First-principles data

crystal  symmetry  system  functional  remark  result
tetragonal MgPt$_4$AgSb  #123  -  LDA  -  cell volume per atom 17 Å3/atom
monoclinic AlGa$_3$P$_2$Sb$_2$  #5  -2% biaxial strain parallel to (100)  r²SCAN  -  d$_{max}$ from Sb to its first coordination shell 2.629 Å; ε$_{zz}$ (z normal to the (100) plane) 1.771 %
Pb3C2Ge  Imm2  -  LDA  -  formation enthalpy 1.1 eV/atom
orthorhombic Mg$_5$SSe$_4$  #71  at 8 gigapascals  r²SCAN  -  lowest zone-center optical phonon frequency (negative if imaginary) 102.8 cm⁻¹; lattice thermal conductivity at 300 K, averaged over x, y and z 13.81 W/(m·K); average lattice thermal conductivity of the isotopically pure crystal at 300 K 14.29 W/(m·K)
tetragonal InGa$_4$Sb$_5$  #119  -  SevenNet-l3i5 (machine-learned potential)  -  incompressibility 26 GPa
MgLuCu2  Fm-3m  -  TM  -  cell volume per atom 17 Å3/atom
orthorhombic Li$_4$CuNI$_2$  #71  -  PBEsol  -  formation enthalpy -0.8 eV/atom
orthorhombic InSbS$_3$  #36  -1.2% uniaxial deformation along [010]  r2SCAN+D3(BJ)  -  d$_{max}$ from S to its first coordination shell 2.987 Å; avg. transverse strain ε$_T$ 0.118 %
orthorhombic Au$_3$Cu$_5$  #65  at 12 gigapascals  PBEsol  -  cell volume per atom 13 Å3/atom
monoclinic HfSnO$_4$  #11  -  PBEsol  -  mean Sn-site bond distance (CN = 5) 2.013 Å
ScAlNb2O8  P2  -  r²SCAN  -  mean nearest-neighbour (NN) distance of scandium for a coordination number of 6 2.096 Å; mean nearest-neighbour (NN) distance of aluminum for a coordination number of 6 1.943 Å
trigonal YAgS$_2$  #164  -  LDA  without LO-TO splitting  highest-frequency Γ mode without LO–TO splitting 287 cm⁻¹
monoclinic LuWN$_3$  #6  -  PBEsol  -  ρ$_{calc}$ 9.240 g cm⁻³; mean nearest-neighbor separation 1.938 Å; length of lattice vector a 4.002 Å; b-axis lattice constant 3.535 Å; unit-cell parameter c 5.460 Å; β (conventional cell) 111.2 degrees
Hf2ZnNi3Al2  P-4m2  -  PBEsol  -  formation enthalpy -0.5 eV/atom
hexagonal InVSe$_2$  #187  -  HSE06  -  Debye temperature from elastic wave velocities 251.0 K
ScZrRuFe  F-43m  -0.75% biaxial strain in the (001) plane  PET-OMat-S (machine-learned potential)  -  cell volume per atom 16 Å3/atom